yttrium germanide (Y₃Ge₂) (space group P4/mbm), (101) slab, 3.7 Å film by AM05 => electronic density of states near the Fermi level (within about 0.2 eV) 1.284 states/eV per atom